Calculated properties

| Crystal | Symmetry | Functional | Remark | Result |
|---|---|---|---|---|
| Ta(110) deposited on BeO(10−10) (wurtzite type) | - | r2SCAN+rVV10 with HSE06 band edges | - | φBn 4.84 eV |
| β-NaFeO2-type cadmium germanium nitride | - | r2SCAN meta-GGA | - | crystal density 6.74 g cm⁻³; energy of cohesion 3.74 eV per atom |
| vertical MoTeS/PtSTe heterostructure of monolayers | - | r2SCAN+rVV10 with HSE06 band edges | - | Ec(MoTeS) - Ec(PtSTe) -0.794 eV |
| film of RuO2(100) [P42/mnm] on CaF2(110) [Fm-3m] | - | r2SCAN+rVV10 with HSE06 band edges | this method failed a lab check: a barrier's change between two metals on one substrate | φBn 4.54 eV; φBp 4.95 eV |
| Cr on a BeTe(001) substrate | - | r2SCAN meta-GGA | - | γ_int 2.10 J/m^2 |
| film of NbRh3(100) [Pm-3m] on CaS(100) [Fm-3m] | - | r2SCAN+rVV10 with HSE06 band edges | this method failed a lab check: a barrier's change between two metals on one substrate | φBn 1.10 eV; φBp 2.30 eV |
| CdCN2(01-12) [R-3m] with an IrF3(01-12) [R-3c] overlayer | - | r2SCAN+rVV10 with HSE06 band edges | - | Ev(IrF3) - Ev(CdCN2) 0.305 eV; Ec(IrF3) - Ec(CdCN2) -0.0628 eV |
| Zr-Ni-Ru-Be compound ZrNi2RuBe2 | Cmmm | r2SCAN meta-GGA | - | shear modulus 104 GPa; modulus of elasticity 263 GPa |
| R-3m SrSn2As2(0001) on P-3m1 MgI2(0001) | - | r2SCAN+rVV10 | this method failed a lab check: work of separation | ideal work of separation (W_sep) 0.226 J/m^2 |
| beryllium tin nitride (BeSnN2) | Pna21 | r2SCAN meta-GGA | - | calculated bandgap energy 1.81 eV |
| Fd-3m C(100) on P-3m1 CaMg2N2(10-11), fit 3 | - | r2SCAN+rVV10 | - | ideal work of separation (W_sep) 0.850 J/m^2; shortest nearest-neighbor distance across the interface 2.27 Å; dipole-induced potential shift at the interface 1.57 eV |
| LiCl(100) [Fm-3m]/GeSe(001) [Pnma] junction, lattice match 2 | - | r2SCAN+rVV10 | - | ideal work of separation (W_sep) 0.173 J/m^2; shortest nearest-neighbor distance across the interface 2.90 Å; dipole-induced potential shift at the interface -0.193 eV |